DFT results

compound	symmetry	system	method	remark	result
LuSeS2	Cmcm, #63	-	r²SCAN, for the best-conducting or the mean polarisation	-	energy of the lowest plasmon for the best-conducting or the mean polarisation 19.83 eV
YZrNbN3	P3m1, #156	wavelength: 633, thickness: 10	PBEsol, for the best-conducting or the mean polarisation	-	energy of the lowest plasmon for the best-conducting or the mean polarisation 14.22 eV
Rb3Cl2	R-3m	wavelength: 532, thickness: 10	r²SCAN, for the best-conducting or the mean polarisation	-	energy of the lowest plasmon for the best-conducting or the mean polarisation 1.60 eV; photon energy at which transitions between bands give an ε2 of 1 for the best-conducting or the mean polarisation 6.89 eV
CaNiZnSi	Cmcm, #63	-	r²SCAN, for the best-conducting or the mean polarisation	above a zero of ε1 at 4.19 eV that is too damped to count	energy of the lowest plasmon for the best-conducting or the mean polarisation 13.87 eV
Ca2ThS3	P-3m1	-	r²SCAN, for the best-conducting or the mean polarisation	above a zero of ε1 at 0.20 eV that is too damped to count	energy of the lowest plasmon for the best-conducting or the mean polarisation 2.10 eV
MgAg5Zn4	C2221, #20	-	r²SCAN, for the best-conducting or the mean polarisation	-	energy of the lowest plasmon for the best-conducting or the mean polarisation 8.37 eV
Sc4NCl6	Pbam, #55	-	r²SCAN+rVV10, for the best-conducting or the mean polarisation	-	energy of the lowest plasmon for the best-conducting or the mean polarisation 1.62 eV
Sr2Pt4As3	I-4m2, #119	-	r²SCAN, for the best-conducting or the mean polarisation	-	energy of the lowest plasmon for the best-conducting or the mean polarisation 14.36 eV
ScNbB4	P6/mmm, #191	-	r²SCAN, for the best-conducting or the mean polarisation	-	energy of the lowest plasmon for the best-conducting or the mean polarisation 21.91 eV
1T-TaS2	-	-	r²SCAN+rVV10, for the best-conducting or the mean polarisation	above a zero of ε1 at 2.74 eV that is too damped to count	energy of the lowest plasmon for the best-conducting or the mean polarisation 21.71 eV
CaRhIn2	Cmcm	-	r²SCAN, for the best-conducting or the mean polarisation	above a zero of ε1 at 2.57 eV that is too damped to count	energy of the lowest plasmon for the best-conducting or the mean polarisation 12.08 eV
LiHg3	P63/mmc, #194	-	r²SCAN, for the best-conducting or the mean polarisation	-	energy of the lowest plasmon for the best-conducting or the mean polarisation 7.88 eV
TaSeS	P3m1	-	r²SCAN, for the best-conducting or the mean polarisation	-	energy of the lowest plasmon for the best-conducting or the mean polarisation 21.75 eV
Y2MgCu2	P4/mbm, #127	-	r²SCAN, for the best-conducting or the mean polarisation	-	energy of the lowest plasmon for the best-conducting or the mean polarisation 12.58 eV
Hf2TiC2Cl2	R-3m, #166	-	r²SCAN+rVV10, for the best-conducting or the mean polarisation	-	energy of the lowest plasmon for the best-conducting or the mean polarisation 11.63 eV
TiTa3B4	Pmm2, #25	-	r²SCAN+rVV10, for the best-conducting or the mean polarisation	-	energy of the lowest plasmon for the best-conducting or the mean polarisation 23.08 eV
Hg3SbF6	P-3m1	-	r²SCAN+rVV10, for the best-conducting or the mean polarisation	-	energy of the lowest plasmon for the best-conducting or the mean polarisation 4.24 eV
CaZnSb2	I4/mmm, #139	-	r²SCAN+rVV10, for the best-conducting or the mean polarisation	-	energy of the lowest plasmon for the best-conducting or the mean polarisation 14.63 eV
Heusler LuPt2In	-	-	r²SCAN, for the best-conducting or the mean polarisation	above a zero of ε1 at 2.78 eV that is too damped to count	energy of the lowest plasmon for the best-conducting or the mean polarisation 12.78 eV
Li2Pt3Al6	Immm	-	r²SCAN, for the best-conducting or the mean polarisation	-	energy of the lowest plasmon for the best-conducting or the mean polarisation 2.57 eV
Cu4Zn3Ga	Im-3m, #229	-	r²SCAN, for the best-conducting or the mean polarisation	-	energy of the lowest plasmon for the best-conducting or the mean polarisation 14.13 eV
LuNiSn4	Cmcm	-	r²SCAN, for the best-conducting or the mean polarisation	-	energy of the lowest plasmon for the best-conducting or the mean polarisation 14.53 eV
Y3Os8B6	Fmmm, #69	-	r²SCAN+rVV10, for the best-conducting or the mean polarisation	above a zero of ε1 at 1.60 eV that is too damped to count	energy of the lowest plasmon for the best-conducting or the mean polarisation 21.78 eV
Ca2Pt2Al	C2/c, #15	wavelength: 633, thickness: 10	PBEsol, for the best-conducting or the mean polarisation	-	energy of the lowest plasmon for the best-conducting or the mean polarisation 11.10 eV
LiMg2HgCd2	Pmma	wavelength: 250, thickness: 10	PBEsol, for the best-conducting or the mean polarisation	-	energy of the lowest plasmon for the best-conducting or the mean polarisation 8.64 eV
Ca2Mg17	R-3m	wavelength: 350, thickness: 10	PBEsol, for the best-conducting or the mean polarisation	-	energy of the lowest plasmon for the best-conducting or the mean polarisation 10.21 eV
CsRbSn4	F-43m	-	r²SCAN, for the best-conducting or the mean polarisation	above a zero of ε1 at 4.08 eV that is too damped to count	energy of the lowest plasmon for the best-conducting or the mean polarisation 10.78 eV
Y3Al	Pm-3m, #221	wavelength: 633, thickness: 10	PBEsol, for the best-conducting or the mean polarisation	-	energy of the lowest plasmon for the best-conducting or the mean polarisation 12.36 eV
TaNbS	P4/nmm, #129	wavelength: 633, thickness: 10	r²SCAN, for the best-conducting or the mean polarisation	-	energy of the lowest plasmon for the best-conducting or the mean polarisation 22.87 eV
CaCu3Zn2	P6/mmm, #191	-	r²SCAN, for the best-conducting or the mean polarisation	above a zero of ε1 at 8.22 eV that is too damped to count	energy of the lowest plasmon for the best-conducting or the mean polarisation 11.70 eV
Sr2Ti2O5	P42/mmc, #131	wavelength: 633, thickness: 10	r²SCAN, for the best-conducting or the mean polarisation	-	energy of the lowest plasmon for the best-conducting or the mean polarisation 1.81 eV
Y2Mg2Zn	I4/mmm, #139	-	r²SCAN, for the best-conducting or the mean polarisation	-	energy of the lowest plasmon for the best-conducting or the mean polarisation 12.05 eV